When Ni₂BeSi₂ (P3̄m1) is calculated with r2SCAN meta-GGA, the formation energy per atom is -0.47 eV per atom.
We ran r2SCAN meta-GGA on a (112)-oriented SrAuIn₄ surface (Cmcm) and found that its surface energy γ is 0.57 J m⁻².